Simulation summary

Formula & Case & Functional & Remark & Harmonic wavenumber [cm-1] & Harmonic wavenumber with D in place of H [cm-1] \\
\hline
SiO$_2$(101) (α-cristobalite, 4.9 single silanols/nm²) & band of the Si-O stretch of OH bonded to Si (the lower in wavenumber of 2 such; one mode per cell) at the reacting site after the step O-SiMe3* + ZrCp(NMe2)3 → O-Zr(C5H5)(NMe2)2* + SiMe3(NMe2) (earlier: SiMe3(NMe2) binds at O-H and loses NMe2 as HNMe2), cell area 1.6 nm² & r2SCAN+rVV10 & such values missed their lab check in r2SCAN+rVV10; the product may have lower forms & 907 & 906 \\